Computed values

3C-SiC (space group F-43m) doped with 1.5×10²¹ cm⁻³ Mn occupying 3.12% of the C sites, neutral-dopant supercell, cell held at the pristine r2SCAN lattice, mirror-only site symmetry, spin-orbit coupling omitted / DFT (r2SCAN) (remark: not checked against measurements; another form is close in energy, and other methods may prefer it; the valence band edge is ill-defined) / calculated mean energy of the lowest majority-spin impurity band in the gap (above the valence band edge) 0.51 eV / calculated bottom of the lowest majority-spin impurity band in the gap (above the valence band edge) 0.34 eV / calculated top of the lowest majority-spin impurity band in the gap (above the valence band edge) 0.66 eV / filling of the lowest majority-spin impurity band in the gap 100 % / share on Mn of the lowest majority-spin impurity band in the gap 69 % / share on Mn's neighbors of the lowest majority-spin impurity band in the gap 6 %
3C-SiC (space group F-43m) doped with 3.0×10²¹ cm⁻³ Zn occupying 6.25% of the C sites, periodic dopants in the neutral charge state, lattice vectors of the r2SCAN-relaxed undoped host, spin-orbit effects omitted / DFT (r2SCAN) (remark: not checked against measurements; the valence band edge is ill-defined) / calculated mean energy of the lowest majority-spin impurity band in the gap (above the valence band edge) 0.92 eV / calculated bottom of the lowest majority-spin impurity band in the gap (above the valence band edge) 0.72 eV / calculated top of the lowest majority-spin impurity band in the gap (above the valence band edge) 1.51 eV / filling of the lowest majority-spin impurity band in the gap 100 % / share on Zn of the lowest majority-spin impurity band in the gap 29 % / share on Zn's neighbors of the lowest majority-spin impurity band in the gap 30 %
Mo_Zn-doped MgZnO2 (Pmc21) at 12.5% site fraction, 2.6×10²¹ Mo/cm³, chemically ordered alloy, supercell of neutral dopants, lattice constants from undoped r2SCAN, m dopant site, SOC not included / HSE06 on r2SCAN geometries (remark: not checked against measurements; the host is distorted throughout the cell; another form is close in energy, and other methods may prefer it; the valence band edge is ill-defined) / calculated mean energy of the lowest majority-spin impurity band in the gap (above the valence band edge) 1.95 eV / calculated bottom of the lowest majority-spin impurity band in the gap (above the valence band edge) 1.69 eV / calculated top of the lowest majority-spin impurity band in the gap (above the valence band edge) 2.02 eV / filling of the lowest majority-spin impurity band in the gap 100 % / share on Mo of the lowest majority-spin impurity band in the gap 68 % / share on Mo's neighbors of the lowest majority-spin impurity band in the gap 16 %
monoclinic β-Ga2O3 (C2/m) with 4.17% of the Ga atoms replaced by Se (1.6×10²¹ cm⁻³), periodically repeated neutral dopants, site with 4 O neighbors and point symmetry m, r2SCAN lattice constants of the pristine host, no SOC / DFT (r2SCAN) (remark: not checked against measurements; another form is close in energy, and other methods may prefer it) / calculated mean energy of the lowest majority-spin impurity band in the gap (above the valence band edge) 0.58 eV / calculated bottom of the lowest majority-spin impurity band in the gap (above the valence band edge) 0.25 eV / calculated top of the lowest majority-spin impurity band in the gap (above the valence band edge) 0.68 eV / filling of the lowest majority-spin impurity band in the gap 100 % / share on Se of the lowest majority-spin impurity band in the gap 15 % / share on Se's neighbors of the lowest majority-spin impurity band in the gap 64 %